First-principles data

At the r2SCAN meta-GGA level, YbLuGa4Al2 (space group P4/mmm) shows a density of 7.84 g/cm^3, a cohesive energy Ec of 3.58 eV atom⁻¹ and a D(EF) of 0.331 per eV per atom.
Experimentally, CoGe (Ni3Sn4 type, C2/m) has a density of 8.24 g/cm³ (pycnometric). According to r2SCAN meta-GGA, FeSi-type CoGe has a density of 9.10 g/cm^3, a decomposition energy (negative if stable) of 85 meV per atom, a cohesive energy Ec of 4.32 eV atom⁻¹ and a D(EF) of 0.23 per eV per atom.
According to r2SCAN meta-GGA, Cs2NaGdP2 (space group Ibam, #72) has a density of 4.10 g/cm^3, a decomposition energy (negative if stable) of -27 meV per atom and a cohesive energy Ec of 3.07 eV atom⁻¹.
At the r2SCAN meta-GGA level, HfCo6Be6 (space group Immm, #71) shows a density of 7.07 g/cm^3, a decomposition energy (negative if stable) of 125 meV per atom, a cohesive energy Ec of 4.52 eV atom⁻¹ and a D(EF) of 0.47 per eV per atom.